Simulation summary

* In-Ga-O in the amorphous phase (In:Ga at. ratio 2:1), Ga atom (bonded to 4 O; to 5 O without the defect; 2.29 Å from the defect) at an O vacancy (charge 0; the missing O was bonded to 3 In and 1 Ga; nearest metals In at 2.0 Å, In at 2.1 Å, In at 2.1 Å, Ga at 2.3 Å and Ga at 4.0 Å): DFT-r2SCAN (remark: not checked against measurements; a learned potential made the glass; it may ionize in a larger cell; with the core hole its sign may differ) initial-state Ga 1s binding-energy shift (relative to its element's mean in the defect-free film) 0.07 eV, initial-state Ga 1s binding-energy shift (relative to the same atom without the defect) -0.01 eV
* outward transport of oxygen atoms at the ScSi (010) facet terminated by scandium, axes c < a < b, the most weakly bound atom of an adsorbed layer of 10.3 O atoms/nm² (6 per cell), with the others left on the surface, from its most stable site 2.15 to 4.3 Å deep to that up to 2.15 Å deep: BEEF-vdW + harmonic transition-state theory on rescaled rev-vdW-DF2 geometries and vibrations (remark: not checked against measurements; a whole plane shifted sideways, so it may depend on the slab's size; the saddle leads to a state with a displaced host atom) log10 of the rate constant in s⁻¹ (200 °C) 5.3, log10 of the rate constant in s⁻¹ (300 °C) 6.6, log10 of the rate constant in s⁻¹ (400 °C) 7.5
* AlN (wurtzite), In content 8.33% and Gd content 8.33% of cation sites, stress-free, one quasi-random Al40In4Gd4N48 cell: r2SCAN+rVV10 mean Born effective charge of Al (perpendicular to c) 2.58 e, mean Born effective charge of Al (along c) 2.70 e, mean Born effective charge of In (perpendicular to c) 2.69 e, mean Born effective charge of In (along c) 2.92 e, mean Born effective charge of Gd (perpendicular to c) 3.16 e, mean Born effective charge of Gd (along c) 3.36 e
* Si at the Σ11 (332)[1-10] symmetric tilt grain boundary in fcc Cu, most stable site, one solute atom per 1.20 nm²: DFT-r2SCAN shortest Si-Cu distance from the solute 2.32 Å, Bader charge of the Si solute 0.18 e, Voronoi volume of the Si solute 11.1 Å³
* pristine molybdenum (110) substrate, Hf atom (bonded to 4 N) of intact adsorbed Hf(NEtMe)4, coverage 0.65 per nm²: r2SCAN ΔSCF on r2SCAN+rVV10 geometries (remark: not checked against measurements; less sure for a transition metal in a compound) core-level Hf 4f7/2 binding-energy shift (relative to Hf bonded to 4 N in gaseous Hf(NEtMe)4, after adding the adsorbate-free surface's work function) -0.17 eV, initial-state part of the Hf 4f7/2 shift (relative to Hf bonded to 4 N in gaseous Hf(NEtMe)4, after adding the adsorbate-free surface's work function) 2.25 eV, final-state (screening) part of the Hf 4f7/2 shift (relative to Hf bonded to 4 N in gaseous Hf(NEtMe)4, after adding the adsorbate-free surface's work function) -2.42 eV
* cubic diamond (C), substitutional Cr impurity, charge 0, spin 1, about Td symmetry, nucleus: Cr with 12 C at 1.78 to 2.57 Å, part of the defect and with the most spin: r2SCAN on HSE06 geometries (remark: not checked against measurements) quadrupole coupling eQVzz/h of ⁵³Cr 0.00 MHz
* Ti-doped Pbcn HfO2 (12.5 cat.% Ti), clamped to the polar phase's (001) plane at 0% biaxial strain, in its own lowest orientation, one quasi-random Hf28Ti4O64 cell: r2SCAN+rVV10 (remark: not checked against measurements) shortest edge of the pseudocubic cell 4.978 Å, middle edge of the pseudocubic cell 5.212 Å, longest edge of the pseudocubic cell 5.575 Å
* m-HfO2, In–In complex (In_Hf–In_Hf), charge -1, spin 1/2, about C1 symmetry, nucleus: Hf with 7 O at 2.04 to 2.22 Å, 2.12 Å from the atom with the most spin: r2SCAN on HSE06 geometries (remark: this charge is never the stable one; the isotropic part lacks core polarization) isotropic ¹⁷⁷Hf hyperfine coupling a -19.6 MHz, axial ¹⁷⁷Hf hyperfine coupling b (A∥ = a + 2b) -0.64 MHz